Sr1 Zn1 in Cmcm, No. 63 by r²SCAN -> average Bader volume per Sr atom 24.8 Å3, average Bader volume per Zn atom 37.8 Å3
LaY2Pt in Cmcm by r²SCAN -> average Bader volume per La atom 32.0 Å3, average Bader volume per Y atom 24.1 Å3, average Bader volume per Pt atom 38.0 Å3
C8H12ClNO6 in P-1 by r²SCAN+rVV10 -> per-atom electron population of the occupied C(2p) states 2.8, centre of gravity of the occupied C 2p states with respect to the top of the valence band -5.17 eV, per-atom electron population of the occupied H(1s) states 0.6, centre of gravity of the occupied H 1s states with respect to the top of the valence band -6.62 eV, per-atom electron population of the occupied O(2p) states 4.7, centre of gravity of the occupied O 2p states with respect to the top of the valence band -4.74 eV
Ca10O(PO4)6 in P-6 by HSE -> calculated band gap 4.42 eV
Ba4Te3S in Pmmm by r²SCAN+rVV10 -> per-atom electron population of the occupied S(3p) states 5.5, centre of gravity of the occupied S 3p states with respect to the top of the valence band -1.26 eV
C8H5F in P2_1, No. 4 by r²SCAN+rVV10 -> stiffness matrix element C44 6.3 GPa, stiffness matrix element C55 1.3 GPa, stiffness matrix element C66 4.1 GPa, stiffness matrix element C15 0.0 GPa, stiffness matrix element C25 0.0 GPa, stiffness matrix element C35 -0.1 GPa
I4 Na1 Ti1 in P2/m, No. 10 by HSE -> maximum absolute local magnetic moment on Ti (atomic-sphere integration) 0.95 Bohr magnetons
Ni1 Sn1 Y2 in P2_1/m, No. 11 by r²SCAN -> small-sphere absorption in water over the 400–700 nm range 21 μm²/μm³, small-sphere absorption in water over the 700–1350 nm range 5.8 μm²/μm³
A7 phosphorus by r²SCAN+rVV10 -> Bader partial charge averaged over P sites 0.00 e
Cu3MgMn4O12 in Im-3 by r²SCAN+U -> Vzz(Cu) -8.97 ×10²¹ V/m², electric field gradient asymmetry η at the copper nucleus 0.24, magnitude of the Cu quadrupole coupling constant 47.7 MHz, position of the highest-frequency peak in the copper NQR spectrum 24.1 MHz, Vzz(Mg) 0.00 ×10²¹ V/m², Vzz(Mn) -1.46 ×10²¹ V/m²
Ag2 Ga1 In1 Te4 in I-42m, No. 121 by r²SCAN+rVV10 -> bulk modulus 47 GPa
Rh3 Sc2 Sn1 in P-3m1, No. 164 by r²SCAN -> imaginary part of the interband dielectric function at 0.5 eV 26, imaginary part of the interband dielectric function at 0.75 eV 30, imaginary part of the interband dielectric function at 1 eV 29, imaginary part of the interband dielectric function at 1.25 eV 29, imaginary part of the interband dielectric function at 1.5 eV 23, imaginary part of the interband dielectric function at 2 eV 13
Bi1 Ga2 Se4 in P4/nnc, No. 126 by r²SCAN+rVV10 -> Pugh's ratio B/G 1.26, vl 3.02 km s⁻¹, transverse speed of sound 1.88 km s⁻¹, average elastic wave velocity vm 2.07 km s⁻¹, characteristic Debye temperature Θ 205 K, amorphous limit of the lattice thermal conductivity 0.42 W/(m K)
Mn1 O2 Zn1 in I-42d, No. 122 by r²SCAN+U -> me* in the ab plane 0.28 m_0, me*[001] 0.29 m_0
Cl8 Na1 Sn2 V1 in P2/m, No. 10 by r²SCAN+U+rVV10 shifted to the HSE06 gap -> RI (long-wavelength limit) 2.03, ion-clamped dielectric constant 4.13, index of refraction at 589 nm 2.16, double refraction at long wavelengths 0.073, birefringence value (Δn) at λ = 589 nm 0.150, optical absorption edge at 1 μm⁻¹ (direct transitions only) 2.38 eV
Os1 Pt1 Sb2 Zr2 in I-42d, No. 122 by r²SCAN -> me* in the ab plane 1.1 m_0, me*[001] 2.0 m_0